| Formula | Symmetry | Case | Theory | Remark | Result |
|---|---|---|---|---|---|
| α-cristobalite SiO2(101) with 4.9 single silanols per nm² | - | band of the rock of CH3 bonded to N (the 3rd highest in wavenumber of 3 such; 3 modes per cell) at the reacting site after the step O-Mo(NMe2)3* → O-MoH(NMe2)2* + MeN=CH2 (earlier: Mo(NMe2)4 binds at O-H and loses NMe2 as HNMe2), 1.6 nm² cell | r²SCAN+rVV10 | such values missed their lab check in r2SCAN+rVV10; the product may have lower forms | intensity-weighted band centre (harmonic) 1066 cm^-1; harmonic wavenumber ν̃ of the deuterated analogue (D instead of H) 823 cm^-1 |
| β-Si₃N₄(0001) with 6.0 NH₂/nm² and 6.0 NH/nm² | - | band of the N-H stretch of weakly hydrogen-bonded NH bonded to two Si (2 modes per cell) at the reacting site before the step Ru(chd)(CO)3 → Ru(chd)(CO)2* + CO (chd = 1,3-cyclohexadiene), cell covering 1.5 square nanometres | r²SCAN+rVV10 | - | average length of the bonds undergoing the stretching vibration 1.021 Å; Cartesian harmonic force constant k coupling the two atoms along their bond 38.1 eV/Å²; H···N H-bond distance 2.24 Å |
| hydroxylated m-HfO₂(-111) surface with terminal OH, bridging OH and H₂O coverages of 2.3, 2.3 and 2.3 nm⁻² | - | O atom (bonded to 2 H, and to Hf of the surface; donating an H bond to O) of intact adsorbed H2O, θ = 0.76 nm⁻² | HSE06 ΔSCF on r²SCAN+rVV10 geometries | not checked against measurements | ΔEB(O 1s) relative to O bound to 2 H in H₂O(g) -1.75 eV |
| NaCl-type MgO with 4 Be substituted for Mg per 16 formula units | - | one quasirandom cell, (111) film pseudomorphic on TiN, P1 space group, pseudocubic axes ordered a ≤ b ≤ c | r²SCAN+rVV10 | not checked against measurements; for one orientation of the dopants; the film keeps a shear from its dopants' order | unit-cell dimension a 4.181 Å; lattice parameter b 4.193 Å; lattice constant c 4.215 Å |
| α-Ga2O3 (R-3c) with W on 1.56% of the Ga sites (6.5×10²⁰ cm⁻³) | - | periodic array of neutral dopants, at the undoped r2SCAN lattice, no spin-orbit coupling | r2SCAN | not checked against measurements; one dopant per cell can't show mixed charge states | number of delocalized host-band carriers per dopant atom 0.00 |
| dissociation of adsorbed CH₃CH(CH₃)OH into adsorbed CH₃CH(CH₂)OH and H on CO-precovered Mo(110) (10.7 CO per nm²) | - | 1.12 nm² of surface per periodic cell | rev-vdW-DF2 | this method missed its lab check on clean surfaces' barriers | activation energy from the adsorbed reactant 0.98 eV; ETS − E(gas-phase reactant) 0.73 eV |
| regular Si atom (as a self-trapping site) near the interface of amorphous HfO2 on amorphous SiO2 | - | at a depth of 2.9 Å in amorphous SiO₂ from interface 1, 4-fold coordinated by O | HSE06 | one site in one model; shallow levels aren't counted | stable charge state across the a-HfO₂ band gap 0.00 e |
| regular Ge-Ge bond near the interface of GeO₂ on Ge(001) after nitridation of the GeO₂, with 2 H atoms added | - | 1.1 Å from interface 2 on the Ge side | TASK | one site in one model; a metastable level in HSE06; the passivant doesn't stay bonded at the defect; its depth differs with its charge; the same calculation in HSE06 missed its lab check | Fermi energy relative to the Ge VBM at which charge states +2 and +1 are equally stable 0.16 eV |
| 4H-silicon carbide | - | defect pair of C on the Si site and a native C interstitial, 4H polytype, charge +1, spin 1/2, on the quasi-cubic site of Si, about Cs symmetry, nucleus: C with 1 C at 1.47 Å and 3 Si at 1.90 to 2.02 Å, 2.34 Å from the atom with the most spin | r²SCAN on HSE06 geometries | in a test radical the isotropic part was over 25% off the all-electron value | isotropic ¹³C hyperfine coupling constant 55.2 MHz; axial component b of the carbon-13 hyperfine tensor (A∥ = a + 2b) 4.08 MHz |
| hydrogenated amorphous silicon-carbon alloy (a-SiC:H) with 42 at.% H (model composition Si₄₀C₄₄H₆₀) | - | reaction Si-C + HCl → Si-Cl + H-C of one molecule with one Si-C bond, at one 1.89 Å Si–C bond chosen for a low-energy product, with the attacked Si bonded to 4 C and the leaving C bonded to 1 H and 3 Si at 84°, 113° and 116° to the bond | rev-vdW-DF2 on r²SCAN+rVV10 geometries | not checked against measurements; the glass is a bond-switching model | relative energy ΔE of the reactant complex (free gas + empty glass = 0) 0.11 eV |
| slab of Pca2_1 Hf₀.₅Zr₀.₅O₂(001) in contact on both sides with the Si face of short-circuited MoSi₂(001) electrodes | - | 8 cation planes thick, ordered alloy, tetragonal MoSi2 strained to fit the film, abrupt single-domain model, polarization counted from cubic fluorite | RPBE on r²SCAN+rVV10 geometries | the same calculation in r2SCAN+rVV10 missed its lab check; includes any change in the interface's bonding | change in electron Schottky barrier height on polarization reversal (P away from minus toward the electrode) -0.94 eV |
| monoclinic ZrO2 | P21/c | Ni on Zr's site, charge -2, spin 1, about C1 symmetry, nucleus: Zr with 7 O at 1.97 to 2.33 Å, 3.8 Å from the atom with the most spin | PBEsol on HSE06 geometries | hardly checked against measurements for such a metal; the isotropic part is numerically unsure by about 3 MHz; the isotropic part lacks core polarization | isotropic ⁹¹Zr HFCC -6.97 MHz |
| NaTaO₃ (perovskite) | - | monodomain epitaxial (111) film, misfit strain -2%, P21/c symmetry, a ≤ b ≤ c in pseudocubic notation, at 0 K and constant strain | LDA | the same calculation in r2SCAN+rVV10 missed its lab check; the soft mode is very sensitive to the pseudopotentials | static relative permittivity εr (lowest principal value) 72.6; intermediate principal component of the diagonalized static dielectric tensor 75.7; maximum static dielectric eigenvalue ε_max 107 |
| A-type lanthana | - | Ni substituting for La, charge -1, spin 1, about C3v symmetry, nucleus: La with 7 O at 2.33 to 2.80 Å, 3.32 Å from the atom with the most spin, mean of 3 alike | DD-PBE0 on HSE06 geometries | hardly checked against measurements for such a metal; the isotropic part lacks core polarization | isotropic part of the ¹³⁹La hyperfine tensor -1.18 MHz; anisotropic ¹³⁹La hyperfine coupling constant b (A∥ = a + 2b) 0.21 MHz |
| H-terminated Ge(001)-(2×1) except at the reaction site | - | reaction Sb(CH3)3(g) → Sb(CH3)2* + CH3* (dissociative adsorption) at the two atoms of one dimer (bare Ge and bare Ge), cell cross-section 2.56 nm² parallel to the surface | HSE06-D3(BJ)//r²SCAN+rVV10 | not checked against measurements; one fragment hasn't reached its own site; other bonds change too | reaction energy from separated reactants to product -2.29 eV |
| amorphous multicomponent oxide with In, Ga and Zn cations in a mole ratio of 2:3:1 | - | Ga atom (bonded to 4 O; 2.28 Å from the defect) at an O vacancy holding one H (charge -1; as H on metal; the missing O was bonded to 2 In and 1 Ga; nearest metals In at 1.6 Å, Ga at 2.4 Å, In at 2.4 Å, Ga at 2.8 Å and Zn at 3.1 Å) | r2SCAN | such values missed their lab check; a learned potential made the glass; metals trap two of the electrons, and in HSE06 such forms are almost never as stable as charge +1; the sign means little, as η is near 1 | C_Q(⁷¹Ga) -11.1 MHz; electric field gradient asymmetry parameter 0.94 |
| otherwise H-covered Si(001)-2×1 | - | band of the umbrella of SiH3 bonded to Si (one mode per cell) at the reacting site after the step Si2H6(g) → SiH3* + SiH3* (at the two atoms of one dimer (bare Si and bare C)), 2.4 nm² cell | PBEsol | not checked against measurements; the product may have lower forms; rough, from few k-points | IR intensity per cell summed over both in-plane directions 75 km/mol |
| TiSi2 | Fddd | dissolved K, rich limits set by the pure elements or spontaneous vacancies, ignoring other compounds | r2SCAN | this method missed its lab check | equilibrium Ea for Si-vacancy-assisted diffusion from the ground-state site, Ti-rich 1.89 eV; Si-rich equilibrium activation enthalpy of diffusion via V_Si, with its most stable site as the zero of energy 2.68 eV |
| gas-phase ligand exchange Rh(Me-amd)(CO)2 + Zn(C2H5)2 → Rh(C2H5)(CO)2 + Zn(Me-amd)(C2H5) | - | Me-amd: N,N'-dimethylacetamidinate | transition-state theory with Eckart tunneling on ωB97M-V//ωB97X-D3(BJ) | not checked against measurements; overstated, as the saddle lies below the reactants | common logarithm of the high-pressure limiting rate coefficient in cm³ molecule⁻¹ s⁻¹ at 100 °C -16.4; common logarithm of the high-pressure limiting rate coefficient in cm³ molecule⁻¹ s⁻¹ at 200 °C -16.5; common logarithm of the high-pressure limiting rate coefficient in cm³ molecule⁻¹ s⁻¹ at 300 °C -16.4; common logarithm of the high-pressure limiting rate coefficient in cm³ molecule⁻¹ s⁻¹ at 400 °C -16.4 |
| pristine TiN(100) | - | Si atom (in CH3Cl2Si; bonded to C and 2 Cl, and to Ti of the surface) of reacted SiMeCl3 (split into CH3Cl2Si (on Ti) and Cl (on Ti)), θ = 0.86 nm⁻² | r²SCAN ΔSCF on r²SCAN+rVV10 geometries | its lab check passed, but had no case like this; other products may be lower | BE(Si 2p3/2) relative to the Fermi edge with single-line experimental calibration 101.22 eV |
| Si₀.₅Ge₀.₅(100), OH-terminated Si and H-terminated Ge in each dimer, on alternate sides of the row | - | etch step (*GeH)(*Si)2Si(OH) + HCl(g) → (*Si)2SiCl(OH) + *GeH2 (HCl breaking the Si-Ge dimer bond), initial-state d(Si–O) = 1.66 Å, d(Si–Si) = 2.35, 2.37 Å, d(Si–Ge) = 2.47 Å, 1.22 nm² surface cell | RPBE//r²SCAN+rVV10 | not checked against measurements; one random arrangement of the alloy | initial-state adsorption energy E_ads (negative values indicate binding) -0.14 eV; reaction energy relative to the separated reactants -0.36 eV |
| initially clean InP(110) after adsorption of 4.1 O atoms per nm² | - | simulation cell with a 1.47 nm² cross-section parallel to the surface | r²SCAN+rVV10 | a rebuilt layer, which a real surface needn't reach; from a provisional projection | mean ICOHP of O–In pairs for added O bonded to 1 In and 1 P -3.20 eV; mean O-In bond order ICOBI for added O bonded to 1 In and 1 P 0.43; mean O-P ICOHP for added O bonded to 1 In and 1 P -12.29 eV; mean O-P bond order ICOBI for added O bonded to 1 In and 1 P 1.03 |
| Ta_Zn-doped Zn₂SnO₄ (P₄₁₂₂) at 12.5% site fraction, 3.1×10²¹ Ta/cm³ | - | ordered neutral dopants, site CN = 6 (O neighbors), undoped-host lattice (r2SCAN), site sym. 1, w/o SOC | TASK on r²SCAN geometries | not checked against measurements; its carriers are neither clearly free nor bound | calculated average energy above EV of the second-lowest minority-spin defect band in the gap 2.14 eV; calculated second-lowest minority-spin in-gap impurity band bottom relative to the VBM 1.47 eV; calculated second-lowest minority-spin in-gap impurity band, top above E_VBM 2.49 eV; filling of the second-lowest spin-minority impurity band within the gap 100 %; on-site Ta weight of the second-lowest spin-minority impurity band within the band gap 6 %; projected weight on the tantalum dopant's neighbours of the second-lowest minority-spin impurity band in the band gap 41 % |
| NiAl (nickel monoaluminide) | Pm-3m, no. 221 | under [221] uniaxial tensile stress | r2SCAN | past the first instability in r2SCAN | E_strain at tensile strain ε = 10% 79.0 meV per atom; E_strain at tensile strain ε = 12.5% 115.6 meV per atom; E_strain at tensile strain ε = 15% 155.7 meV per atom; E_strain at tensile strain ε = 17.5% 197.5 meV per atom; E_strain at tensile strain ε = 20% 239.9 meV per atom; E_strain at tensile strain ε = 22.5% 281.9 meV per atom |